Simulation summary

orthorhombic YBiSiO₅ in Pbca
functional: r2SCAN
Y 4d PDOS per atom integrated over occupied states: 1.1
band center ε_4d − E_VBM of occupied Y states: -2.75 eV
Bi 6s PDOS per atom integrated over occupied states: 1.7
band center ε_6s − E_VBM of occupied Bi states: -7.65 eV
Bi 6p PDOS per atom integrated over occupied states: 1.3
band center ε_6p − E_VBM of occupied Bi states: -3.21 eV